Calculations on francium cobalt vanadium fluoride (FrCoVF<sub>6</sub>) [C2/m, No. 12] with r²SCAN+U yield a magnitude of the spin contribution to the cobalt magnetic moment in the presence of SOC of 2.63 μ_B, a magnitude of the spin contribution to the vanadium magnetic moment in the presence of SOC of 1.52 μ_B and a net μ<sub>spin</sub> (SOC) of 1.00 μB per formula unit.
Calculations on indium gallium tin sulfide (InGa<sub>2</sub>SnS<sub>6</sub>) [C2/c, No. 15] with r²SCAN yield a S-3p N(E<sub>F</sub>) per eV per S atom of 0.19.
Calculations on the Y-Pd-Ga compound YPdGa<sub>5</sub> [P4/mmm, No. 123] with r²SCAN yield a reflection dip wavelength λ<sub>dip</sub> of 670 nm and a reflectance at the dip of 60 %.
With r²SCAN+rVV10, we obtain for ordered K<sub>2</sub>AuSb<sub>0.5</sub>P<sub>0.5</sub> [Amm2, No. 38] a mean atomic volume of 30.3 Å3/atom.
With r²SCAN, we obtain for TaPdPt [Ama2] an unscreened plasma frequency of 4.16 eV, a root mean square (RMS) electron velocity on the Fermi surface of 5.28 ×10⁵ m/s, a ρ<sub>0</sub> × λ of 16.0 ×10⁻¹⁶ Ω m², an ω<sub>p</sub>,min of 4.12 eV, a Drude plasma energy (maximum over directions) of 4.21 eV and an electrical resistivity times electron mean free path (ρ·λ) for transport along the best axis of 15.7 ×10⁻¹⁶ Ω m².
Calculations on the Y-Sc-Al compound Y<sub>3</sub>ScAl<sub>8</sub> [R3m, No. 160] with r²SCAN yield a L* value of 84, an a* coordinate in CIELAB color space of -2, a b* (CIELAB color) of 7 and a CIELAB chroma C* of 7.
With r²SCAN, we obtain for the Sr-Ca-Au compound SrCaAu [Pnma, No. 62] an Au 5d orbital occupancy per atom of 9.9 and an E<sub>F</sub>-referenced center of mass of the occupied Au 5d partial DOS of -4.75 eV.
Calculations on CaBiGa2O6 [R3] with HSE06 yield a theoretical smallest direct band-gap energy E<sub>g</sub>,dir of 1.39 eV and a theoretical band gap including spin-orbit coupling of 1.03 eV.
Calculations on Sc<sub>4</sub>Sb<sub>2</sub>PSe [P2/m, No. 10] with r²SCAN yield a volume-specific absorption cross-section σ<sub>abs</sub>/V of a small sphere in H₂O (400–700 nm) of 13 μm²/μm³ and a volume-specific absorption cross-section σ<sub>abs</sub>/V of a small sphere in H₂O (700–1350 nm) of 7.1 μm²/μm³.
With HSE06, we obtain for the Co-Rh-Ir compound CoRhIr<sub>6</sub> [P4/mmm, No. 123] a theoretical band-gap energy of 0.00 eV.
Calculations on the Y-Rh-Au-Al compound Y<sub>2</sub>RhAu<sub>3</sub>Al<sub>4</sub> [P-4m2, No. 115] with r²SCAN yield an ε<sub>2</sub> at 0.5 eV excluding the intraband (Drude) term of 68, an ε<sub>2</sub> at 0.75 eV excluding the intraband (Drude) term of 46, an ε<sub>2</sub> at 1 eV excluding the intraband (Drude) term of 30, an ε<sub>2</sub> at 1.25 eV excluding the intraband (Drude) term of 22, an ε<sub>2</sub> at 1.5 eV excluding the intraband (Drude) term of 17 and an ε<sub>2</sub> at 2 eV excluding the intraband (Drude) term of 11.
Calculations on walstromite (BaCa<sub>2</sub>Si<sub>3</sub>O<sub>9</sub>) with r²SCAN yield a C<sub>45</sub> of -2.0 GPa, a C<sub>46</sub> of 5.4 GPa and a C<sub>56</sub> of 4.3 GPa.
With r²SCAN, we obtain for Ti4NbZn3 [Pmmm] a (ρλ)_max (worst transport axis) of 27.1 ×10⁻¹⁶ Ω m².
Calculations on the Ni-Rh-Pt compound Ni<sub>2</sub>Rh<sub>3</sub>Pt [C2/m, No. 12] with r²SCAN with spin–orbit coupling yield a magnetocrystalline anisotropy constant of 1.79 MJ/m³, a MAE of 0.18 meV per magnetic atom, a magnetocrystalline anisotropy field μ₀H_A of 7.3 T, a magnetic hardness parameter √(K/(μ₀M_s²)) of 2.44, an upper bound on (BH)_max of 76 kJ/m³ and a spin-only saturation magnetization μ₀M_s of 0.62 T.
With r²SCAN, we obtain for Ba12Cu6Al [Im-3] a magnetic moment of 0.07 μ_B/atom.
With r²SCAN, we obtain for the La-Rh-Ag compound La<sub>2</sub>RhAg<sub>2</sub> [C2/m, No. 12] an ε<sub>2</sub> at 0.5 eV excluding the intraband (Drude) term of 69, an ε<sub>2</sub> at 0.75 eV excluding the intraband (Drude) term of 41, an ε<sub>2</sub> at 1 eV excluding the intraband (Drude) term of 26, an ε<sub>2</sub> at 1.25 eV excluding the intraband (Drude) term of 22, an ε<sub>2</sub> at 1.5 eV excluding the intraband (Drude) term of 21 and an ε<sub>2</sub> at 2 eV excluding the intraband (Drude) term of 15.